HSE06 on r²SCAN geometries run on β-Ga2O3 (C2/m) with W on 8.33% of the Ga sites (3.2×10²¹ cm⁻³), periodic array of neutral dopants, site beside 6 O, at the undoped r2SCAN lattice, site symmetry m, no spin-orbit coupling (remark: not checked against measurements) finished: calculated host Eg without dopants = 4.151 eV
TASK on r²SCAN geometries run on InAs (F-43m) with 6.25% of the As atoms replaced by P (1.1×10²¹ cm⁻³), without spin-orbit coupling, r2SCAN+rVV10 cell size and shape kept as before doping, periodically spaced neutral dopants (remark: not checked against measurements) finished: calculated host Eg without dopants = 0.654 eV, calculated occupied–unoccupied gap of the doped cell on the sampled k-grid = 0.684 eV
r²SCAN run on bulk SiGe (F-43m) in which 3.7% of the germanium sites are occupied by carbon (impurity density 8.7×10²⁰ cm⁻³), non-SOC calculation, ordered alloy host at its undoped r2SCAN lattice constants, periodic neutral impurity array (remark: not checked against measurements) finished: calculated host Eg without dopants = 0.774 eV
r²SCAN run on bulk InP (F-43m) in which 1.56% of the phosphorus sites are occupied by carbon (impurity density 3.1×10²⁰ cm⁻³), without spin-orbit coupling, r2SCAN+rVV10 cell size and shape kept as before doping, periodically spaced neutral dopants (remark: not checked against measurements) finished: calculated host Eg without dopants = 1.083 eV
TASK on r²SCAN geometries run on hexagonal SiC (4H, P6₃mc) with 3.0×10²¹ Ge atoms/cm³ occupying 6.25% of the Si positions, ordered array of neutral impurities on hexagonal (h) sites, 4 nearest-neighbor C, pure host's r2SCAN lattice, local symmetry 3m, spin-orbit coupling neglected (remark: not checked against measurements) finished: calculated host Eg without dopants = 2.955 eV
r²SCAN run on In2O3 (Ia-3) with Ta on 3.12% of the In sites (9.5×10²⁰ cm⁻³), periodic array of neutral dopants, site beside 6 O, at the undoped r2SCAN lattice, site symmetry 2, no spin-orbit coupling (remark: not checked against measurements) finished: calculated host Eg without dopants = 1.647 eV
LAK on r²SCAN geometries run on InAs (F-43m) with Ge on 1.56% of the As sites (2.8×10²⁰ cm⁻³), periodic array of neutral dopants, at the undoped r2SCAN+rVV10 lattice, no spin-orbit coupling (remark: not checked against measurements) finished: calculated host Eg without dopants = 0.594 eV
LAK on r²SCAN geometries run on hexagonal SiC (4H, P6₃mc) with 1.0×10²¹ Ge atoms/cm³ occupying 2.08% of the Si positions, ordered array of neutral impurities on hexagonal (h) sites, 4 nearest-neighbor C, pure host's r2SCAN lattice, local symmetry 3m, spin-orbit coupling neglected (remark: not checked against measurements) finished: calculated host Eg without dopants = 3.008 eV
r²SCAN run on hexagonal ZnO (P63mc) in which Ta substitutes for 2.08% of the Zn (dopant concentration 8.8×10²⁰ cm⁻³), neutral dopants in a periodic supercell, lattice constants fixed at the undoped r2SCAN values, 3m site symmetry, without SOC (remark: not checked against measurements) finished: calculated host Eg without dopants = 1.232 eV
r²SCAN run on hexagonal ZnO (P63mc) in which Ge substitutes for 1.39% of the Zn (dopant concentration 5.9×10²⁰ cm⁻³), periodic neutral impurities, r2SCAN lattice of the undoped host, spin-orbit coupling neglected (remark: not checked against measurements) finished: calculated host Eg without dopants = 1.232 eV
r²SCAN run on Si3Ge (P-4m2) with Sn on 1.56% of the Ge sites (1.9×10²⁰ cm⁻³), ordered alloy, periodic array of neutral dopants, at the undoped r2SCAN lattice, no spin-orbit coupling (remark: not checked against measurements) finished: calculated host Eg without dopants = 0.553 eV, calculated occupied–unoccupied gap of the doped cell on the sampled k-grid = 0.545 eV
LAK on r²SCAN geometries run on In-doped β-Ga₂O₃ (C2/m, 1.67% of Ga sites substituted, 6.3×10²⁰ cm⁻³), neutral dopant in a periodic supercell, site coordinated by 6 O, undoped r2SCAN lattice parameters, without SOC (remark: not checked against measurements) finished: calculated host Eg without dopants = 3.245 eV, calculated occupied–unoccupied gap of the doped cell on the sampled k-grid = 3.257 eV
LAK on r²SCAN geometries run on hexagonal SiC (4H, P6₃mc) with 3.0×10²¹ Al atoms/cm³ occupying 6.25% of the Si positions, ordered array of neutral impurities on hexagonal (h) sites, 4 nearest-neighbor C, pure host's r2SCAN lattice, local symmetry 3m, spin-orbit coupling neglected (remark: not checked against measurements) finished: calculated host Eg without dopants = 3.008 eV
LAK on r²SCAN geometries run on zinc-blende SiC (3C, F-43m) with 3.12% As substitution on the C sublattice (1.5×10²¹ dopants/cm³), periodic neutral impurities, r2SCAN lattice of the undoped host, spin-orbit coupling neglected (remark: not checked against measurements) finished: calculated host Eg without dopants = 2.134 eV
HSE06 on r²SCAN geometries run on Ge-doped In₂O₃ (Ia-3, 9.5×10²⁰ cm⁻³, 3.12% of In sites substituted), periodic supercell, dopant charge state q = 0, site next to 6 O, undoped r2SCAN cell parameters, site point group -3, SOC not included (remark: not checked against measurements) finished: calculated host Eg without dopants = 2.587 eV
LAK on r²SCAN geometries run on bulk InP (F-43m) in which 3.12% of the indium sites are occupied by carbon (impurity density 6.1×10²⁰ cm⁻³), periodic array of neutral dopants, at the undoped r2SCAN+rVV10 lattice, site symmetry 3m, no spin-orbit coupling (remark: not checked against measurements) finished: calculated host Eg without dopants = 1.605 eV
TASK on r²SCAN geometries run on In2O3 (Ia-3) with Sn on 1.56% of the In sites (4.8×10²⁰ cm⁻³), periodic array of neutral dopants, site beside 6 O, at the undoped r2SCAN lattice, site symmetry -3, no spin-orbit coupling (remark: not checked against measurements) finished: calculated host Eg without dopants = 2.666 eV
TASK on r²SCAN geometries run on F-doped In₂O₃ (Ia-3, 9.5×10²⁰ cm⁻³, 2.08% of O sites substituted), periodic neutral impurities, r2SCAN lattice of the undoped host, spin-orbit coupling neglected (remark: not checked against measurements) finished: calculated host Eg without dopants = 2.672 eV
r²SCAN run on monoclinic β-Ga₂O₃ (C2/m) with 2.78% of the O atoms replaced by Se (1.6×10²¹ cm⁻³), periodic array of neutral dopants, site beside 3 Ga (1 of them tetrahedral), at the undoped r2SCAN lattice, no spin-orbit coupling (remark: not checked against measurements) finished: calculated host Eg without dopants = 2.964 eV
TASK on r²SCAN geometries run on hexagonal GaN (P63mc) in which Sn substitutes for 1.39% of the Ga (dopant concentration 6.1×10²⁰ cm⁻³), periodic neutral impurities, r2SCAN lattice of the undoped host, spin-orbit coupling neglected (remark: not checked against measurements) finished: calculated host Eg without dopants = 2.982 eV
HSE06 on r²SCAN geometries run on 4H-SiC (P63mc) with P on 2.78% of the C sites (1.3×10²¹ cm⁻³), periodic array of neutral dopants, site beside 4 Si (hexagonal), at the undoped r2SCAN lattice, site symmetry 3m, no spin-orbit coupling (remark: not checked against measurements) finished: calculated host Eg without dopants = 3.137 eV
LAK on r²SCAN+rVV10 geometries run on WS₂ (2H polytype, P63/mmc) containing 7.7×10²⁰ V atoms per cm³ on 4.17% of its W lattice sites, layered bulk, neutral dopants in a periodic supercell, undoped r2SCAN+rVV10 lattice parameters, without SOC (remark: not checked against measurements) finished: calculated host Eg without dopants = 1.193 eV
TASK on r²SCAN geometries run on zinc-blende SiC (3C, F-43m) with 6.25% Sn substitution on the C sublattice (3.0×10²¹ dopants/cm³), periodic neutral impurities, r2SCAN lattice of the undoped host, spin-orbit coupling neglected (remark: not checked against measurements) finished: calculated host Eg without dopants = 1.990 eV
r²SCAN run on 4H-SiC (P63mc) with Bi on 1.56% of the Si sites (7.6×10²⁰ cm⁻³), periodic array of neutral dopants, site beside 4 C (quasi-cubic), at the undoped r2SCAN lattice, site symmetry 3m, no spin-orbit coupling (remark: not checked against measurements) finished: calculated host Eg without dopants = 2.605 eV
HSE06 on r²SCAN geometries run on In₂O₃ (Ia-3) doped on In sites at an atomic ratio Al/(Al + In) = 6.25% (1.9×10²¹ cm⁻³), periodic supercell, dopant charge state q = 0, site next to 6 O, undoped r2SCAN cell parameters, site point group -3, SOC not included (remark: not checked against measurements) finished: calculated host Eg without dopants = 2.587 eV
TASK on r²SCAN+rVV10 geometries run on WS₂ (2H polytype, P63/mmc) containing 5.7×10²⁰ Cl atoms per cm³ on 1.56% of its S lattice sites, layered bulk, neutral dopants in a periodic supercell, undoped r2SCAN+rVV10 lattice parameters, without SOC (remark: not checked against measurements) finished: calculated host Eg without dopants = 1.374 eV
r²SCAN run on SiGe (F-43m) with 6.25% of the Ge atoms replaced by P (1.5×10²¹ cm⁻³), non-SOC calculation, ordered alloy host at its undoped r2SCAN lattice constants, periodic neutral impurity array (remark: not checked against measurements) finished: calculated host Eg without dopants = 0.774 eV
LAK on r²SCAN geometries run on hexagonal GaN (P63mc) in which Ge substitutes for 2.08% of the Ga (dopant concentration 9.2×10²⁰ cm⁻³), periodic neutral impurities, r2SCAN lattice of the undoped host, spin-orbit coupling neglected (remark: not checked against measurements) finished: calculated host Eg without dopants = 2.700 eV
r²SCAN run on SnO₂ (P42/mnm) at a substitutional Zr doping level of 5.7×10²⁰/cm³ (2.08% of Sn positions), periodic neutral impurities, r2SCAN lattice of the undoped host, spin-orbit coupling neglected (remark: not checked against measurements) finished: calculated host Eg without dopants = 1.787 eV, calculated occupied–unoccupied gap of the doped cell on the sampled k-grid = 1.880 eV
r²SCAN run on bulk InP (F-43m) in which 1.56% of the indium sites are occupied by silicon (impurity density 3.1×10²⁰ cm⁻³), without spin-orbit coupling, r2SCAN+rVV10 cell size and shape kept as before doping, periodically spaced neutral dopants (remark: not checked against measurements) finished: calculated host Eg without dopants = 1.076 eV
LAK on r²SCAN geometries run on R3m InGaZnO₄ with Nb substituted for 6.25% of the Zn atoms (7.7×10²⁰ cm⁻³), crystal with separate Ga and Zn layers, neutral dopants in a periodic supercell, undoped r2SCAN lattice parameters, without SOC (remark: not checked against measurements) finished: calculated host Eg without dopants = 1.978 eV
r²SCAN run on In-substituted 3C-SiC (F-43m, 0.926% of the C sublattice, dopant concentration 4.5×10²⁰ cm⁻³), periodic neutral impurities, r2SCAN lattice of the undoped host, spin-orbit coupling neglected (remark: not checked against measurements) finished: calculated host Eg without dopants = 1.720 eV